Simulation summary

r²SCAN+rVV10 on r²SCAN geometries predicts that an additional potassium atom in the amorphous Zn2SiO4 matrix (charge +1, mean over cells) (remark: not checked against measurements; a learned potential made the glass; a lower path may be missing) has a barrier to migrate 10 Å from its lowest site of 2.54 eV. rev-vdW-DF2//r²SCAN+rVV10 gives hexafluoroacetylacetone (enol) adsorbed on bare Si0.5Ge0.5(100), with buckled dimers (p(2×2)) (coverage 0.82 per nm², intact) (remark: the same calculation in r2SCAN+rVV10 missed its lab check; one random arrangement of the alloy) an adsorption energy (negative if bound) of -2.11 eV. rev-vdW-DF2 gives the band of the Si-N stretch of NH bonded to Hf and Si (mixed with the motion of the slab's own bonds; one mode per cell) at the reacting site after the step N-H* + HfCp(NMe2)3 → N-Hf(C5H5)(NMe2)2* + HNMe2 on β-phase Si3N4 (0001) surface with areal densities of 6.0 NH2/nm² and 6.0 NH/nm² (1.5 nm² cell) (remark: such values missed their lab check in r2SCAN+rVV10; the product may have lower forms) a harmonic wavenumber of 858 cm-1. harmonic transition-state theory on r²SCAN+rVV10//rev-vdW-DF2 gives the fragmentation of surface-bound MoO(NH3)Cl4 into surface-bound MoOCl4 and NH3 on the (001) face of beta-Mo2N terminated by molybdenum and nitrogen (remark: the same calculation in rev-vdW-DF2 missed its lab check on barriers; the program warned about an electronic state; only an estimate, as no saddle converged; further bonds break past the saddle) a log10 of the backward rate constant in s⁻¹ (300 °C, per site at unit coverages) of -2.2.